Computed values

| formula | symmetry | system | method | remark | result |
|---|---|---|---|---|---|
| chlorine substituting for oxygen in amorphous InGaZnO4 generated with a cooling rate of 270 K/ps | - | - | r²SCAN | a learned potential made the glass; not checked against measurements; some of its traps are shallow in r2SCAN, and may ionise in a larger cell | σ of ε(+1/-1) over sites 0.18 eV |
| low-cristobalite SiO2(101) (single-silanol coverage: 4.9 nm⁻²) | - | band of the O-H stretch of hydrogen-bonded OH bonded to Si (one mode per cell) at the reacting site before the step O-MoCl4* + SiH4 → O-MoHCl3* + SiH3Cl (earlier: MoCl5 binds at O-H and loses Cl as HCl), simulation cell of 1.6 nm² | GGA-PBEsol | such values missed their lab check in r2SCAN+rVV10 | ν̃_harm 3428 cm-1 |
| ordered Hf0.5Zr0.5O2 | Pc | hafnium-site scandium paired with hafnium-site tantalum, ordered alloy, lowest-energy configuration for each charge state | DD-r²SCAN | not checked against measurements | ΔV_rel (q = -1, EF = EV) -0.4 Å^3; ΔV_rel (q = -1, EF = EC) -2.5 Å^3 |
| wurtzite AlN with Ga on 8.33% of the cation sites and Gd on 8.33% of the cation sites | - | stress-free, one quasi-random Al40Ga4Gd4N48 cell, uniform polarization reversal through the layered hexagonal structure | r²SCAN+rVV10 | not checked against measurements | ferroelectric switching barrier 264.4 meV per formula unit; reaction energy of polarization switching, E_final − E_initial, without dopant rearrangement 3.2 meV per formula unit |
| clean Rh(100) surface after uptake of 7.0 S atoms/nm² | - | cell area 1.15 nm² | r²SCAN+rVV10 | from a provisional projection; its electronic state is in doubt; r2SCAN+rVV10's magnetism here may be an artefact | avg. ICOHP (Rh–Rh back bonds, intact), before modification, surface Rh binding 2 added S -1.33 eV; ICOHP_avg,after of retained Rh–Rh back bonds for surface Rh coordinated by 2 added S -1.09 eV |
| an antiparallel bilayer of GaSe-type InS in AbbA BaaB stacking | - | sites lettered from the bottom, anions in capitals | rev-vdW-DF2 with spin-orbit coupling | not checked against measurements | E_VBM relative to the top-surface vacuum level, at k = Γ + 0.19(K − Γ) -6.321 eV; layer-resolved VBM weight (layer 1, numbered bottom to top) 50 %; layer-resolved VBM weight (layer 2, numbered bottom to top) 50 %; conduction band edge at Γ with respect to the vacuum level above the slab -5.014 eV; layer-resolved CBM weight (layer 1, numbered bottom to top) 50 %; layer-resolved CBM weight (layer 2, numbered bottom to top) 50 % |
| monoclinic HfO2 | P21/c | Si on Hf's site next to Ti on Hf's site, charge 0 | r²SCAN | such values missed their lab check | initial-state ΔBE(O 1s) vs. defect-free crystal (single atom at r = 4.3 Å from defect center) -0.70 eV |
| In-Ga-O in the amorphous phase (In:Ga at. ratio 2:1) | - | O atom (bonded to 2 In and 1 Ga; 3.71 Å from the defect) at an O vacancy holding one H (charge -1; as H on metal; the missing O was bonded to 2 In and 1 Ga; nearest metals Ga at 1.9 Å, In at 2.2 Å, In at 2.3 Å, In at 3.0 Å and In at 3.6 Å) | HSE06 on r²SCAN geometries | such values missed their lab check; a learned potential made the glass; it may ionize in a larger cell; metals trap two of the electrons, and in HSE06 such forms are almost never as stable as charge +1; includes a lasting rearrangement of the glass | ¹⁷O C_Q 4.77 MHz |
| gallium(III) phosphide | F-43m | P PKA, 4-fold coordinated by Ga, 144 atoms in the cell, 0 K, knock-on direction ≈3° from [111] and 68° from an outward bond vector, Ga atom 4.0 Å ahead and 2.0 Å off that line, one run with recoil energy 14.3 eV | r²SCAN molecular dynamics | - | number of surviving Ga vacancies 0.00; number of surviving P vacancies 1; number of displaced atoms remaining (interstitial, off-site or antisite) 2; number of same-species replacements 0.00; final PKA displacement 6.7 angstrom |
| ordered Mg0.5Zn0.5Se | P-4m2 | zinc-site chromium, atomically ordered alloy | r²SCAN+rVV10 with HSE06 band edges | such peaks were too low in GaN; this method missed its lab check on levels | peak photon energy emitted if electron capture by the +1 charge state is radiative 1.53 eV |
| alpha-quartz GeO2 | P3121 | F on O's site next to F on O's site, charge +1, spin 1/2, about C1 symmetry, nucleus: O with 2 Ge at 1.74 to 1.76 Å, 3.07 Å from the atom with the most spin | HSE | this charge is never the stable one | ¹⁷O A_iso -16.1 MHz; A_dip(¹⁷O) (A∥ = A_iso + 2A_dip) -2.95 MHz; ¹⁷O CQ -7.44 MHz; EFG asymmetry (Vxx − Vyy)/Vzz 0.55; site spin magnetisation (Voronoi-cell integration) 0.027 electrons; net s-electron spin within the atom's projector augmented-wave sphere 0.002 electrons |
| A-lanthana | - | lanthanum-site germanium paired with the oxygen self-interstitial, most favourable atomic arrangement for each defect charge | r²SCAN | not checked against measurements | ΔV_rel (q = +2, EF = EV) 8.4 Å^3; ΔV_rel (q = +2, EF = EC) 9.0 Å^3 |
| wet-etch step in which HF in water breaks the Si-O bond of the SiO2 cluster model Si(OSiH3)F2-OSiH3 | - | 2 additional explicit H₂O, etchant at 1 mol L⁻¹, associative reaction path | B3LYP-D4/C-PCM | this method missed its lab check | rise in G at 25 °C evaluated between the same two points as the ωB97M-V barrier 53.6 kJ mol⁻¹ |
| 3C-silicon carbide | - | carbon-site boron paired with a hydrogen interstitial, 3C polytype, charge 0, C2v symmetry, local vibrational mode: the 2nd highest of 3, a bend or wag of H across its bond to B | r²SCAN | - | ν_harm 1556 cm-1; harmonic wavenumber with deuterium substituted for the hydrogen atom of the defect 1133 cm-1 |
| Co-substituted Cu(111) (one host atom replaced in the top layer) | - | - | r²SCAN+rVV10 on rescaled rev-vdW-DF2 geometries | the same calculation in rev-vdW-DF2 missed its lab check on pure metals; reference state: its moment differs between functionals, so its structure may too | segregation energy relative to the equivalent site 4.1 Å below the surface (negative if this site is favored) 0.34 eV |
| the intermediate in the aqueous cleavage of the Si-O bond of SiF3-OSi(OH)3 (a cluster model of SiO2) by F⁻ | - | no further explicit waters, etchant at 1 mol/L, associative path; at this point: adduct | B3LYP-D4/C-PCM | - | Si–O distance to the leaving group 1.650 angstrom |
| β-Si3N4(0001) with 6.0 NH2/nm² and 6.0 NH/nm² | - | band of the C-H stretch of CH3 bonded to N (mixed with the symmetric C-H stretch of CH3 bonded to N; the lower in wavenumber of 2 such; one mode per cell) at the reacting site before the step N-Hf(NH2)(NMe2)2* + NH3 → N-Hf(NH2)2(NMe2)* + HNMe2 (earlier: Hf(NMe2)4 binds at N-H and loses NMe2 as HNMe2, then NH3 replaces the grafted group's NMe2 with NH2, releasing HNMe2), simulation cell of 1.5 nm² | GGA-PBEsol | such values missed their lab check in r2SCAN+rVV10 | ν̃_harm 2821 cm-1 |
| one additional Sr atom in an sp²-bonded amorphous BN network | - | averaged over the lowest-energy site in each cell | r²SCAN+rVV10 on r²SCAN geometries | not checked against measurements; the glass is a bond-switching model; charge or spin leaves the guest in some cells; a charge between them is left out, as it didn't stay on the guest | (0/2+) charge transition level above the VBM 1.35 eV |
| diamond (carbon) | - | titanium interstitial, electrically neutral | HSE06 (partly with r²SCAN force constants) + T-matrix | not checked against measurements; from a small supercell, whose images affect the defect strongly | lowest phonon scattering resonance frequency (sharp or broad) from phase-shift analysis 10 THz |
| molybdenum disilicide | I4/mmm | migration of the palladium interstitial | r²SCAN | - | Q_Bader(Pd), lowest-energy state -2.40 e; μ(Pd) in the lowest-energy state 0 Bohr magnetons; defect-induced volume change upon relaxation, lowest-energy state 25.5 Å^3; closest Pd-Si contact in the lowest-energy structure 2.17 angstrom; closest Pd-Mo contact in the lowest-energy structure 2.66 angstrom |
| amorphous 5:1:3 indium-gallium-zinc oxide | - | Zn atom (neighbours O at 2.00, 2.01, 2.03, 2.04 and 2.48 Å; nearest metal Zn at 2.80 Å), non-defective cell, melt-quench realization 6 | r²SCAN ΔSCF | not checked against measurements; a learned potential made the glass | Zn 2p core-level shift (CLS) from the mean Zn binding energy in the pristine film 0.06 eV |
| hydroxylated MgO(111), with 13.1 bridging OH per nm² | - | gain peak (mostly the rock of CH3 bonded to N) in the infrared difference spectrum (after less before, reacting groups only, field normal to the surface, 20 cm-1 line width) of the step O-H* + Hf(NMe2)4 → O-Hf(NMe2)3* + HNMe2, 0.9 nm² cell | r²SCAN+rVV10 | such values missed their lab check in r2SCAN+rVV10; the product may have lower forms | ν̃_harm 1260 cm-1 |
| amorphous In-Ga-Zn oxide (In:Ga:Zn = 1:3:2) | - | O atom (bonded to 1 Ga and 3 Zn; 2.73 Å from the defect) at an O vacancy holding two H (charge +2; as one H on metal and a hydroxyl; the missing O was bonded to 1 Ga and 3 Zn; nearest metals Zn at 1.8 Å, Zn at 1.9 Å, Ga at 2.2 Å, Zn at 2.9 Å and Ga at 3.3 Å) | r²SCAN | such values missed their lab check; a learned potential made the glass | ¹⁷O C_Q 3.12 MHz; electric-field-gradient (EFG) asymmetry η 0.84 |
| a shorted capacitor of wurtzite ZnO (0001) between Zr-ended ZrN(111) electrodes | - | 8 cation planes thick, rock-salt ZrN strained to fit the film, single domain | RPBE on r²SCAN+rVV10 geometries | not checked against measurements; an interface reacted; sensitive to the k-mesh; a band edge is near the Fermi level in r2SCAN+rVV10, so carriers may spill into the film | out-of-plane electric field Ez inside the film (negative if antiparallel to P) -0.2 MV/cm |
| short-circuited capacitor of tetragonal P4mm BaTiO3 (001) between a SrO-terminated SrRuO3(001) bottom electrode and a Pd(001) top electrode | - | 17 cation layers ending in TiO2, cubic perovskite SrRuO3 and fcc Pd coherently strained to the film, ideal abrupt interfaces, single-domain, P ↓, layers numbered downward from the top | r²SCAN+rVV10 | not checked against measurements | out-of-plane polar cation–anion displacement in cation layer 1 0.09 angstrom; out-of-plane polar cation–anion displacement in cation layer 2 0.09 angstrom; out-of-plane polar cation–anion displacement in cation layer 3 0.13 angstrom; out-of-plane polar cation–anion displacement in cation layer 4 0.11 angstrom; out-of-plane polar cation–anion displacement in cation layer 5 0.13 angstrom; out-of-plane polar cation–anion displacement in cation layer 6 0.11 angstrom |
| hydroxyl-covered (0001) face of alpha-Al2O3 with 15.3 bridged OH groups/nm² | - | band of the O-H stretch of hydrogen-bonded OH bonded to two Al (one mode per cell) at the reacting site before the step Ru(chd)(CO)3 → Ru(chd)(CO)2* + CO (chd = 1,3-cyclohexadiene), simulation cell of 1.4 nm² | r²SCAN+rVV10 | - | average length of the stretching bonds 0.973 angstrom; longitudinal interatomic force constant (Cartesian IFC) of the bond 43.7 eV/Å²; H-bond contact distance between H and O 2.08 angstrom |
| diffusion of the interstitial F along the coincidence interface of Al-terminated θ-CuAl2(001) with O-terminated α-quartz SiO2(0001) | - | 3:5 coincidence cell, rotation angle 15°, SiO2 strained by 3.5% and -0.4% | GGA-PBEsol | the same calculation in r2SCAN missed its lab check; an idealized interface | diffusion barrier along [010] 1.71 eV; diffusion barrier along [-100] 1.71 eV; migration barrier along the easiest direction, referenced to bulk 1.47 eV; migration barrier in the easiest direction minus the bulk's, plus the segregation energy -0.31 eV |
| H_i defect in amorphous In-Ga-Mg oxide, cation ratio In:Ga:Mg = 1:1:1 | - | - | HISS | a learned potential made the glass; not checked against measurements; only 9 of 18 sites gave a value; a larger cell would probably lower r2SCAN's barrier at some sites | σ(Em,min) over sites, metal-bound H → OH, q = -1 0.61 eV |
| a-MgAl2O4 | - | one Ne atom | rev-vdW-DF2 on r²SCAN+rVV10 geometries | not checked against measurements; a learned potential made the glass | activation energy for permeation, from the gas phase to the top of the easiest path through the glass (median of 5 cells) 2.51 eV; median diffusion activation energy ED (5 cells, maximum along the most favourable pathway through the glass, measured from the most stable site) 2.22 eV |
| Al,H-codoped polar orthorhombic HfO2 (Pca2₁) with Al on 6.25% of cation sites and H on 3.12% of anion sites | - | 0 GPa, one Hf30Al2O62H2 quasirandom supercell, spatially uniform +P to −P switching, cross-plane oxygen motion through Pbcm | HSE06 on r²SCAN+rVV10 geometries | - | calculated band gap Eg (at the transition state) 5.96 eV |
| Si–N scission by HF2⁻(aq) at Si(NH2)2-NH in cyclo-Si(NH2)2NH(SiH2NH)3 (Si3N4 cluster model) | - | 3 additional explicit H₂O, etchant at 1 mol L⁻¹, associative reaction path | ωB97M-V/C-PCM//B3LYP-D4 | this method missed its lab check | ΔG of the product complex vs. separated reactants (25 °C) -43.8 kJ mol⁻¹ |
| tetragonal (P42/nmc) ZrO2 with Zn on 6.25% of the cation sites and Mo on 6.25% of the cation sites | - | stress-free, one quasi-random Zr28Zn2Mo2O64 cell | HSE | not checked against measurements; the tetragonal cell is distorted, and is tetragonal only on average | calculated band gap Eg (counting any defect levels) 3.69 eV |